First-principles data

| crystal | space group | theory | heat of formation [eV/atom] | experimental value |
|---|---|---|---|---|
| orthorhombic NbMoRhIr | Pmmm | DFT-r2SCAN | -0.40 | - |
| monoclinic MgTe₃O₈ | C2/c | DFT-r2SCAN | -1.36 | - |
| Zn4Ga3Al4 | Amm2 | DFT-r2SCAN | 0.10 | - |
| cubic Hf₂FeCu | Fm3̄m | DFT-r2SCAN | -0.12 | - |
| rhombohedral Cu₃Co₃S₈ | R3̄m | DFT-r2SCAN | -0.41 | - |
| orthorhombic TaNb₂In | Cmmm | DFT-r2SCAN | -0.02 | - |
| La2CoO5 | Pnma | r2SCAN+U | -2.71 | - |
| tetragonal Ba₂Au₄In₂Al | I4/mmm | DFT-r2SCAN | -0.58 | - |
| triclinic C₂₀H₂₀F₆PS₁₂ | P1 | r2SCAN+rVV10 | -0.30 | - |
| tetragonal Cu₅ZnAl₂ | I4/mmm | DFT-r2SCAN | -0.17 | - |
| triclinic (C₆H₁₀N₂)Br₂ | P1̄ | r2SCAN+rVV10 | -0.25 | - |
| tetragonal Y₂Au₄CdIn | P4/mmm | DFT-r2SCAN | -0.74 | - |
| tetragonal La₂Ga₂Al | P4/mbm | DFT-r2SCAN | -0.61 | - |
| orthorhombic LiNp₂MoO₈ | Cmmm | DFT-r2SCAN | -2.75 | - |
| CsLaCuO3 | C2/m | r2SCAN+U | -2.23 | - |
| Mn5Si3 | I4/mcm | DFT-r2SCAN | -0.32 | Mn5Si3 (D88, P63/mcm): formation enthalpy -48 kcal/mol (298 K) |
| orthorhombic Zr₆Cu₅Ga | Immm | DFT-r2SCAN | -0.19 | - |
| hexagonal strontia (SrO) | P6₃/mmc | DFT-r2SCAN | -2.94 | SrO (NaCl type, Fm-3m): formation enthalpy -592 kJ/mol (298 K) |
| triclinic Ag₂CuZnCl₆ | P1 | DFT-r2SCAN | -0.85 | - |
| monoclinic Ir₂Ga₉ | P2₁/c | DFT-r2SCAN | -0.31 | - |
| cubic MgTiCoPt | F4̄3m | DFT-r2SCAN | -0.62 | - |
| Fe6CoPt | R-3m | DFT-r2SCAN | -0.16 | - |
| trigonal Y₃SnS₂ | P3̄m1 | DFT-r2SCAN | -1.74 | - |
| tetragonal ZrGa₂Ge | I4/mmm | DFT-r2SCAN | -0.41 | - |